DFT results

[PBEsol] magnesium at a Σ7 (0001) twist boundary in hexagonal close-packed ruthenium, solute concentration per unit boundary area: 0.75 nm⁻² (remark: the same calculation in r2SCAN missed its lab check): segregation energy from its most stable site in bulk Ru (negative if bound) (most stable site) = -0.76 eV